{"formula": "orthorhombic Ta2Al3(100) slab", "sg": "Fdd2", "case": "9.1 Å thick film", "xc": "r2SCAN meta-GGA", "surface energy γ [J/m2]": 1.8}